| Compound | System | Functional | Remark | E(adsorbed products) − E(separated reactants), with the surface annealed [eV] |
|---|---|---|---|---|
| clean ruthenium (0001) surface | reaction Ru(dmpd)2 → C14H21Ru* + H* (by C-H scission; Ru(dmpd)2 = bis(2,4-dimethylpentadienyl)ruthenium), A = 1.01 nm² per cell | RPBE//r2SCAN+rVV10 | not checked against measurements | -0.18 |